Simulation summary

According to rev-vdW-DF2 on r²SCAN+rVV10 geometries, the reaction Al-O + NH3 → Al-NH2 + H-O of one molecule with one Al-O bond in amorphous Al3O3N (at one 1.86 Å bond picked as typical, with the attacked Al bonded to 5 O and 1 N, and the leaving O to 3 Al at angles of 129° and 140° to the bond) (remark: the same calculation in r2SCAN+rVV10 missed its lab check on reaction energies; a learned potential made the glass; other bonds change too; the search is unsure in glasses with a metal; includes a lasting rearrangement of the glass) has a reaction energy (from the free gas and the empty glass, negative if favourable) of 2.58 eV. At the rev-vdW-DF2 on r²SCAN+rVV10 geometries level, the reaction Se-Se + CH3OH → Se-OCH3 + H-Se of one molecule with one Se-Se bond in amorphous GeSe2 (at one 2.35 Å bond picked as typical, with the attacked Se bonded to 1 Se and 1 Ge, and the leaving Se to 1 Se and 1 Ge at an angle of 97° to the bond) (remark: the same calculation in r2SCAN+rVV10 missed its lab check on reaction energies; a learned potential made the glass; includes a lasting rearrangement of the glass) shows a reaction energy (from the free gas and the empty glass, negative if favourable) of 1.07 eV. At the RPBE//rev-vdW-DF2 level, HCOOH* → CHOH* + O* on Mo(110) already carrying 2.9 × 10¹⁴ (CH3)3CN/cm² (surface cell area 1.75 nm²) (remark: not checked against measurements) shows a reaction energy (each species adsorbed separately) of -1.45 eV. According to optB88-vdW//rev-vdW-DF2, *AlH2(CH3) → *AlH(CH3) + *H on the Al/Ru-terminated RuAl(110) facet (remark: this method puts whole depositions too far uphill; a bond is so stretched that an adsorbate may be little more than its pieces) has a reaction energy (each species adsorbed separately) of 0.03 eV. According to RPBE//rev-vdW-DF2, OH* dissociation to H* and O* on the Co/Si-terminated CoSi2(110) surface (remark: not checked against measurements) has a reaction energy (each species adsorbed separately) of -0.51 eV. According to rev-vdW-DF2//r²SCAN+rVV10, the reaction Si2Cl6 → SiCl3* + SiCl3* (dissociative adsorption; SiCl3 = trichlorosilyl) on pristine InP(110) surface (1.47 nm² surface cell) (remark: not checked against measurements) has a reaction energy (from the separated reactants to the product) of -1.52 eV. According to rev-vdW-DF2, Rh(cyclo-CH2CH2CHCHCH2CHCHCH)* → Rh* + cyclo-CH2CH2CHCHCH2CHCHCH* on Rh(100) (remark: this method puts whole depositions too far uphill) has a reaction energy (each species adsorbed separately) of -0.21 eV. At the rev-vdW-DF2 level, Al(N(CH3)2)2F* → Al(N(CH3)2)F* + N(CH3)2* on the Al-terminated Ni2Al3(10-11) surface (remark: this method puts whole depositions too far uphill) shows a reaction energy (each species adsorbed separately) of 0.27 eV. According to RPBE//rev-vdW-DF2, the elementary step H2(ads) + Br(ads) → HBr(ads) + H(ads) on Mo/Si-terminated tetragonal MoSi2(110) (remark: not checked against measurements) has a reaction energy (each species adsorbed separately) of 1.39 eV. At the optB88-vdW//rev-vdW-DF2 level, the dissociation of adsorbed SiHCl3 into adsorbed SiHCl2 and Cl on the F-covered, Si-terminated NbSi2(10-12) surface (16.3 F nm⁻²) (surface cell area 1.53 nm²) (remark: not checked against measurements; the surface itself rearranges; the layer rearranges into a higher form than its reference, and a lower one may exist; an adsorbed state may be short-lived; the layer has a lower arrangement that the search missed; may include a further rebuilding of the surface) shows a reaction energy (each species adsorbed separately) of 1.44 eV. At the RPBE//rev-vdW-DF2 level, AlH(CH3)2* + CuI* → AlH(CH3)2I* + Cu* on Al/Cu-terminated η2-CuAl(001) (b < c < a setting) (remark: this method puts whole depositions too far uphill) shows a reaction energy (each species adsorbed separately) of 0.39 eV. According to r²SCAN+rVV10, the reaction W-O + H2 → W-H + H-O of one molecule with one W-O bond in amorphous phase of WO3 (lowest obtained in a survey of bonds of the same type) (remark: this method missed its lab check on reaction energies; a learned potential made the glass; its cells are open ones, with large voids; the search is unsure in glasses with a metal; reducing the cations instead may be far more favourable; the attacked bond doesn't fully break) has a reaction energy (from the free gas and the empty glass, negative if favourable) of -0.21 eV. According to r²SCAN+rVV10//rev-vdW-DF2, SiBr2Cl_ads → SiBrCl_ads + Br_ads on silicon-terminated Mo5Si3(110) (remark: not checked against measurements) has a reaction energy (each species adsorbed separately) of -1.06 eV. According to rev-vdW-DF2, CH3NH_ads → CH2NH_ads + H_ads on aluminum-terminated NiAl(100) (remark: not checked against measurements) has a reaction energy (each species adsorbed separately) of -0.16 eV. At the optB88-vdW//rev-vdW-DF2 level, the reaction Hf(NH2)Cp2Cl* → HfCp2Cl* + NH2* on Hf/N-terminated HfN(100) (remark: this method puts whole depositions too far uphill) shows a reaction energy (each species adsorbed separately) of 0.50 eV. According to rev-vdW-DF2//r²SCAN+rVV10, the etch step Cl(g) → Cl (on its neighbour Ge), with the surface's Ge-Ge parted (the first reaction of Cl• near the Ge-Ge back bond of (*Ge)GeCl3; once the site has reacted with 2 HCl) on Ge(111) with one H bonded to every outermost Ge atom (1.25 nm² surface cell) (remark: not checked against measurements; its electronic state is in doubt; without the halogen atom's spin-orbit coupling) has a reaction energy (from the separated reactants to the product) of -2.36 eV. At the optB88-vdW//rev-vdW-DF2 level, the reaction Ta((CH3)3CN)* → Ta* + (CH3)3CN* on Al-terminated Al3Ta(110) precovered with 17.2 Al per nm² (surface cell area 1.4 nm²) (remark: this method puts whole depositions too far uphill; the surface itself rearranges; the layer rearranges into a higher form than its reference, and a lower one may exist; an adsorbed state may be short-lived) shows a reaction energy (each species adsorbed separately) of 0.41 eV. At the r²SCAN on r²SCAN+rVV10 geometries level, the reaction Si-O + H2O → Si-OH + H-O of one molecule with one Si-O bond in amorphous TiSi2O6 (at one 1.61 Å bond picked as typical, with the attacked Si bonded to 4 O, and the leaving O to 2 Si at an angle of 134° to the bond) (remark: the same calculation in r2SCAN+rVV10 missed its lab check on reaction energies; a learned potential made the glass; other bonds change too; the search is unsure in glasses with a metal; the attacked bond doesn't fully break; counted from a lower form of the glass) shows a reaction energy (from the free gas and the empty glass, negative if favourable) of 0.50 eV. At the r²SCAN+rVV10 level, the reaction Mg-O + HF → Mg-F + H-O of one molecule with one Mg-O bond in amorphous phase of MgAl2O4 (lowest obtained in a survey of bonds of the same type) (remark: this method missed its lab check on reaction energies; a learned potential made the glass; the search is unsure in glasses with a metal; the attacked bond doesn't fully break; includes a lasting rearrangement of the glass) shows a reaction energy (from the free gas and the empty glass, negative if favourable) of -1.93 eV. According to r²SCAN+rVV10//rev-vdW-DF2, c-[CCCHCH2CHCCHCH]* → CCHCH2CHCCHCHC* on Pt(111) (remark: not checked against measurements) has a reaction energy (each species adsorbed separately) of -0.81 eV. According to rev-vdW-DF2, Al(C2H5)3F* + ZrF3* → Al(C2H5)2F* + Zr(C2H5)F3* on the Al-terminated D023 ZrAl3(110) surface (remark: this method puts whole depositions too far uphill) has a reaction energy (each species adsorbed separately) of -0.95 eV. According to PBE0-D3(BJ) on r²SCAN+rVV10 geometries, the reaction Ta-N + CH3OH → Ta-OCH3 + H-N of one molecule with one Ta-N bond in amorphous phase of Ta3N5 (lowest obtained in a survey of bonds of the same type) (remark: the same calculation in r2SCAN+rVV10 missed its lab check on reaction energies; a learned potential made the glass; the search is unsure in glasses with a metal; the attacked bond doesn't fully break) has a reaction energy (from the free gas and the empty glass, negative if favourable) of -0.17 eV. At the PBE0-D3(BJ) on r²SCAN+rVV10 geometries level, the reaction Si-O + NH3 → Si-NH2 + H-O of one molecule with one Si-O bond in borosilicate glass (Si30B8O72 model, Si:B = 15:4) (scission of a representative 1.61 Å bond, with 4 O around the attacked silicon and 2 Si subtending 148° at the leaving oxygen) (remark: the same calculation in r2SCAN+rVV10 missed its lab check on reaction energies; the glass is a bond-switching model) shows a reaction energy (from the free gas and the empty glass, negative if favourable) of 1.16 eV. At the rev-vdW-DF2//r²SCAN+rVV10 level, the reaction O-H* + O-La(OH)2* → (O)2La(OH)* + H2O (condensation; following O-H* + LaCp3 → O-La(C5H5)2* + CpH and then O-La(C5H5)2* + H2O → O-La(C5H5)(OH)* + CpH and then O-La(C5H5)(OH)* + H2O → O-La(OH)2* + CpH; the grafted La is bonded to two O and three OH of the surface) on non-crystalline SiO2 bearing 4.1 surface OH groups per nm² (1.45 nm² supercell) (remark: not checked against measurements; one patch of a glass that a learned potential made; other bonds change too; the initial surface has a lower form) shows a reaction energy (to the separated products) of 0.43 eV and a reaction energy (to the adsorbed products, before desorption) of -0.44 eV.